* Zr3P (Cmcm): r2SCAN shear modulus μ 56 GPa, Young's modulus 147 GPa